Simulation summary

cadmium telluride (#216), in shear on (111) along [11-2], other stresses relaxed | DFT-PBEsol | true (Cauchy) shear stress when sheared by 21%: 1.45 GPa | true (Cauchy) shear stress when sheared by 24.5%: 1.56 GPa | true (Cauchy) shear stress when sheared by 28%: 1.64 GPa | true (Cauchy) shear stress when sheared by 31.5%: 1.69 GPa | true (Cauchy) shear stress when sheared by 35%: 1.75 GPa | true (Cauchy) shear stress when sheared by 38.5%: 1.79 GPa
molybdenum (#229), in shear on (123) along [11-1], other stresses relaxed | DFT-PBEsol | true (Cauchy) shear stress when sheared by 1.4%: 1.95 GPa | true (Cauchy) shear stress when sheared by 3.5%: 4.79 GPa | true (Cauchy) shear stress when sheared by 7%: 9.13 GPa | true (Cauchy) shear stress when sheared by 10.5%: 12.7 GPa | true (Cauchy) shear stress when sheared by 14%: 15.3 GPa | true (Cauchy) shear stress when sheared by 17.5%: 17.0 GPa